Within DD-r2SCANH, P substituting for N (3-fold site) in Hf3N2O3 (Cmc21) (1 in 8) is found to have a calculated width of the largest electronic gap close to EF of 3.571 eV and a calculated electronic gap between occupied and empty levels of 3.571 eV.
AgCuMgGeO4 (I-4, tetragonal) was studied in vdW-DF-C09, where its average volume per atom equals 12.7 Å³ per atom.
Within r2SCAN+rVV10+SOC, a SnPt2Y(10-10) slab (P6_3/mmc, hexagonal) (11.7 Å thin film) (remark: doubtful: it includes the strain energy of another functional's geometry) is found to have a surface energy of 1.99 J/m^2.
Within GGA-PBEsol, Co5Ir (P-62m, hexagonal) is found to have a ΔEf of 0.01 eV atom⁻¹.